Simulation summary

At the rev-vdW-DF2 level, the band of the antisymmetric Ge-H stretch of GeH3 bonded to Si (2 modes per cell) at the reacting site after the step Ge2H6(g) → GeH3* + GeH3* (at the two atoms of one dimer (bare Si and bare Sn)) on Si(001)-(2×1):H surface (termination intact outside the sites involved) (cell area 2.4 nm²) (remark: the product may have lower forms) shows an intensity-weighted ⟨ν̃_harm⟩ of 2056 1/cm.
According to r2SCAN, an In atom (bonded to 5 O and 1 H; to 5 O without the defect; 2.08 Å from the defect) at an O vacancy holding two H (charge 0; as two H on metals; the missing O was bonded to 3 In and 1 Zn; nearest metals In at 2.1 Å, In at 2.1 Å, Zn at 2.3 Å, In at 2.5 Å and Zn at 2.9 Å) in amorphous In-Ga-Zn oxide (In:Ga:Zn = 3:1:1) (remark: not checked against measurements; a learned potential made the glass; with the core hole its sign may differ) has an initial-state In 1s core-level shift (CLS) from the mean In binding energy in the defect-free film of 0.41 eV and an initial-state In 1s core-level binding energy shift relative to the same atom in the defect-free structure of 0.10 eV.
At the PBEsol on rescaled r²SCAN geometries level, an isolated [010] nanowire with a diameter of 1.36 nm, made of titanium monosilicide (TiSi) (space group #62) (36 atoms per unit cell, composition Ti<sub>18</sub>Si<sub>18</sub>) (remark: not checked against measurements) shows an energy per atom relative to the bulk crystal at 0 K of 0.667 eV atom⁻¹ and an effective surface energy γ<sub>eff</sub> at 0 K (excess energy per nominal area) of 2.50 J/m².
According to r2SCAN, an O atom (neighbours Ga at 1.82 Å (which has 4 O), In at 2.05 Å (5 O), In at 2.15 Å (6 O); 1.91 Å from the defect) at an O vacancy (charge +2; the missing O was bonded to 2 In, 1 Ga and 1 Zn; nearest metals In at 2.3 Å, In at 2.6 Å, Zn at 2.7 Å, Ga at 2.7 Å and In at 3.4 Å) in a-In–Ga–Zn–O with cation ratio In:Ga:Zn = 2:3:1 (remark: such values missed their lab check; a learned potential made the glass) has an electric quadrupole coupling constant C_Q of the O-17 nucleus of 5.78 MHz and a quadrupolar asymmetry parameter η<sub>Q</sub> of 0.33.
According to r²SCAN ΔSCF, a Mg-on-B substitution adjacent to a H interstitial (Mg<sub>B</sub>–H<sub>i</sub>) in boron nitride (BN) (space group #216) (charge -2, atom: B with 1 H at 1.16 Å and 3 N at 1.52 to 1.58 Å, 1.2 Å from the defect) (remark: such values missed their lab check, which had only other elements) has a B 1s core-level shift relative to the perfect crystal of -2.52 eV, a B 1s BE shift due to initial-state effects, relative to the perfect lattice of -2.24 eV and a screening contribution to the B 1s binding-energy shift with respect to the pristine crystal of -0.28 eV.
At the rev-vdW-DF2 level, the band of the antisymmetric Si-C stretch of CH3 bonded to Si (mixed with the motion of the slab's own bonds; rock of CH3 bonded to Si; 2 modes per cell) at the reacting site before the step O-SiMe3* + AlMe3 → O-AlMe2* + SiMe4 (earlier: SiMe3(NMe2) binds at O-H and loses NMe2 as HNMe2) on α-cristobalite SiO<sub>2</sub>(101) surface with 4.9 single silanol groups per nm² (cell area 1.6 nm²) (remark: not checked against measurements; less sure, as it couples to atoms that were held) shows an out-of-plane IR intensity per cell of 0.1 km/mol.
According to PBEsol on r²SCAN+rVV10 geometries, an isolated slab with 6 metal-atom layers built from bulk ferroelectric Pca21 HfO<sub>2</sub> in the (010) orientation (polar c axis, 2 NH substituting for O per face in a 26 Å² surface cell) (remark: not checked against measurements; the bare film is only metastable) has a reaction energy ΔE per replacement of O with NH on the pristine film, consuming NH<sub>3</sub> and releasing H<sub>2</sub>O (negative if favourable) of 0.765 eV.
According to RPBE on r²SCAN geometries, an Ir-on-Si substitution (IrSi) in dinickel silicide (Ni<sub>2</sub>Si) (space group #62) (remark: not checked against measurements) has an Ir impurity formation energy, referenced to bulk Ir and bulk Si of 2.40 eV.
According to r2SCAN, Ag on Zr's site in amorphous Ni50Zr50 (mean over sites) (remark: this method missed its lab check; a learned potential made the glass; only 1 site gave a value; sites were chosen for an easy hop of the host's atom) has a difference in vacancy-mediated diffusion activation energy from Zr self-diffusion, taken as barrier difference less vacancy binding energy of 0.31 eV.
According to r2SCAN, interstitial C paired with Ta substituting for Ru in elemental ruthenium (Ru) (space group #194) (supercell of 96 sites, pair distance 3.60 Å, 2 shared host neighbours, C with 6 neighbouring Ru) has an excess relaxation volume of the pair over the two separated defects combined of 0.0 Å³, a maximum host-atom displacement of 0.12 Å, a Bader charge on Ta of 1.36 e, a minimum Ta-Ru distance of 2.66 Å, a displacement of Ta from the ideal lattice site of 0.02 Å and a Bader charge on C of -0.84 e.
According to r2SCAN, an In atom (neighbours O at 2.17, 2.17, 2.17, 2.18, 2.20 and 2.23 Å; nearest metal In at 3.06 Å; 3.67 Å from the defect) at an O vacancy (charge +2; the missing O was bonded to 3 In; nearest metals In at 2.3 Å, In at 2.5 Å, In at 3.0 Å, In at 3.6 Å and In at 3.7 Å) in a-InZnO (In:Zn = 5:1) (remark: such values missed their lab check, which had only other elements; a learned potential made the glass; includes a lasting rearrangement of the glass) has a ¹¹⁵In quadrupole coupling C_Q (eQV_zz/h) of 141 MHz and a quadrupolar asymmetry parameter η<sub>Q</sub> of 0.68.
According to HSE06 on r²SCAN geometries, an In atom (bonded to 6 O at 2.05 to 2.38 Å) in a-InGaO (In:Ga = 1:2) (undefected host, quenched structure no. 4) (remark: such values missed their lab check, which had only other elements; a learned potential made the glass) has a ¹¹⁵In quadrupole coupling C_Q (eQV_zz/h) of -216 MHz.